revTPSS gives InNi4Si (P-6m2, #187) (remark: doubtful: it includes the strain energy of another functional's geometry) a formation energy from the elements of -0.23 eV/atom.
SevenNet-l3i5 (machine-learned potential) gives AlGaLi2O4 (C2/m, #12) a formation energy from the elements of -2.34 eV/atom.
PBE+U gives NaSrNi2F7 (Imma) a formation energy from the elements of -2.99 eV/atom.
r2SCAN meta-GGA gives Ba2HgO3 (C2/c, #15) (remark: doubtful: it includes the strain energy of another functional's geometry) a formation energy from the elements of -1.96 eV/atom.
SevenNet-l3i5 (machine-learned potential) predicts that InLi2O4Sc (I-4m2, #119) has a formation energy from the elements of -2.34 eV/atom.
DFT (PBEsol) predicts that Mo3N4Nb (P-6m2, #187) (P-6m2 configuration, 6% heteroatomic pairs) (remark: doubtful: it includes the strain energy of another functional's geometry) has a formation energy from the elements of -0.79 eV/atom.
DFT (PBEsol) predicts that HfReS2Te2 (Imm2) (remark: doubtful: it includes the strain energy of another functional's geometry) has a formation energy from the elements of -0.71 eV/atom.
DFT (PBEsol) predicts that In3As2Sb (Cm) (Cm order with 50% unlike pairs) has a formation energy from the elements of -0.13 eV/atom.
PET-MAD-S 1.6 (machine-learned potential) predicts that MoNbSi8W2 (P2/m, #10) has a formation energy from the elements of -0.38 eV/atom.
PET-MAD-S 1.6 (machine-learned potential) gives ordered Ga0.5Al0.5N (Cm, #8) a formation energy from the elements of -1.16 eV/atom.
MACE-MPA-0 (machine-learned potential) predicts that HfN3TiV (P3m1, #156) has a formation energy from the elements of -1.54 eV/atom.
Experimentally, AlP (F-43m) has a formation enthalpy of -39.8 kcal/mol (298 K). DFT-LDA gives rock-salt AlP (Fm-3m) a formation energy from the elements of -0.38 eV/atom.
DFT-LDA predicts that ordered Ge0.25Si0.75O2 (C2, #5) (remark: doubtful: it includes the strain energy of another functional's geometry) has a formation energy from the elements of -2.72 eV/atom.
rVV10 predicts that ZnSn3O4 (P4mm) has a formation energy from the elements of -1.35 eV/atom.
DFT (PBE) predicts that O6Pb2SnTi (P4mm, #99) has a formation energy from the elements of -1.86 eV/atom.
r2SCAN meta-GGA predicts that Ca2O6TiV (P4/mmm, #123) (remark: doubtful: it includes the strain energy of another functional's geometry) has a formation energy from the elements of -3.18 eV/atom.